Simulation summary

r2SCAN+rVV10 predicts that 57Fe Mössbauer spectroscopy of KFe4HC13O13 [Cc, no. 9] has an average Mössbauer isomer shift with respect to α-iron of -0.19 mm/s.

r2SCAN+rVV10 gives 57Fe Mössbauer spectroscopy of FeC3O3S [P-1, no. 2] an average Mössbauer isomer shift with respect to α-iron of -0.19 mm/s.

r2SCAN+rVV10 predicts that 57Fe Mössbauer spectroscopy of C13H15Fe2O6PS2 [P-1, no. 2] has an average Mössbauer isomer shift with respect to α-iron of -0.17 mm/s.

r²SCAN gives 57Fe Mössbauer spectroscopy of Nb2FeRuSb2 [Pm, no. 6] an average Mössbauer isomer shift with respect to α-iron of 0.06 mm/s.

r2SCAN+rVV10 predicts that 57Fe Mössbauer spectroscopy of C14H14Fe2O8Se [P-1, no. 2] has an average Mössbauer isomer shift with respect to α-iron of -0.20 mm/s.

r2SCAN+rVV10 predicts that 57Fe Mössbauer spectroscopy of C11H8Fe2O8S3 [P-1, no. 2] has an average Mössbauer isomer shift with respect to α-iron of -0.20 mm/s.

r²SCAN gives the 57Fe Mössbauer spectrum of Yb3Fe5O12 [Ia-3d] an average Mössbauer isomer shift with respect to α-iron of 0.33 mm/s.